Calculated properties

ScZn2 [P63/mmc], (10-10) surface, 9.0 Å film; HSE06; WF: 3.41 eV
Sn2Au3Pd4 [C2/m, no. 12], (010) surface, 4.1 Å thick; r2SCAN; WF: 4.81 eV
TeSe2, Ta substituting for Te in a sheet, 1 in 16; HSE06; WF: 5.09 eV
Al3Ni2Ta [P4/mmm, no. 123], (110) surface, 8.1 Å thick; LDA; WF: 4.71 eV
VMnFeCo [F-43m], (110) surface, 8.0 Å film; r2SCAN (remark: doubtful); WF: 4.74 eV
SnAu2In2 [P21/m, no. 11], (010) surface, 9.4 Å thick; HSE06; WF: 4.38 eV
Ti6CSb2 [Fm-3m], (111) surface, 14.3 Å film; LDA; WF: 3.80 eV
PdLa2As [Cmcm, no. 63], (001) surface, 8.7 Å thick; HSE06; WF: 2.90 eV
W2VSi6 [I4/mmm, no. 139], (110) surface, 4.5 Å thick; r2SCAN; WF: 4.32 eV
AlGa2Ca [Pnma, no. 62], (001) surface, 11.2 Å thick; r2SCAN; WF: 3.73 eV
Fe8Al2Si [C2/m], (001) surface, 15.8 Å film; HSE06 (remark: doubtful); WF: 4.04 eV
In3Ir2Sc3 [P-62m, no. 189], (10-10) surface, 12.8 Å thick; HSE06; WF: 3.54 eV